gas-phase ion-pair formation e⁻ + InMe2(StBu) → InMe2⁺ + StBu⁻ + e⁻ by B2GP-PLYP-D3(BJ)//ωB97X-D3(BJ) (remark: not checked against measurements) → thermochemical threshold at 0 K 7.04 eV
gas-phase dissociative electron attachment e⁻ + Et2O → CH3CH2OCH2CH2⁻ (as loosely held pieces) + H, parent molecule: diethyl ether by ωB97M-V//ωB97X-D3(BJ) (remark: not checked against measurements) → thermochemical threshold at 0 K 3.19 eV
the gas-phase dissociative electron attachment e⁻ + CH2FBr → CH2Br⁻ + F by B2GP-PLYP-D3(BJ)//ωB97X-D3(BJ) (remark: not checked against measurements) → thermochemical threshold at 0 K 3.79 eV
gas-phase dissociative ionization e⁻ + Ru(allyl)(CO)2 → Ru(CO)2⁺ + allyl + 2 e⁻ by ωB97M-V//ωB97X-D3(BJ) (remark: not checked against measurements) → thermochemical threshold at 0 K 10.43 eV